First-principles data

- monoclinic ZrO<sub>2</sub>, Al–N defect pair (AlZr–NO), charge -1, spin 1/2, on the O site with 3 Zr at a mean 2.09 Å, about C1 symmetry, nucleus: Zr with 6 O at 2.05 to 2.31 Å and 1 N at 2.22 Å, 2.22 Å from the atom with the most spin: r²SCAN on HSE06 geometries (remark: this charge is never the stable one; the isotropic part is numerically unsure by about 3 MHz; the isotropic part lacks core polarization; in a test radical the isotropic part was over 25% off the all-electron value) ⁹¹Zr isotropic hyperfine coupling constant 14.9 MHz
- ordered Hf<sub>0.5</sub>Zr<sub>0.5</sub>O<sub>2</sub> [Pc, No. 7], Cr dopant on a Hf site (CrHf), polar orthorhombic phase, Hf and Zr in alternate (001) planes, charge -2, spin 2, about C1 symmetry, nucleus: Zr with 7 O at 2.05 to 2.24 Å, 3.39 Å from the atom with the most spin: DD-PBE0 on HSE06 geometries (remark: hardly checked against measurements for such a metal; the isotropic part is numerically unsure by about 3 MHz; the isotropic part lacks core polarization) ⁹¹Zr isotropic hyperfine coupling constant -1.00 MHz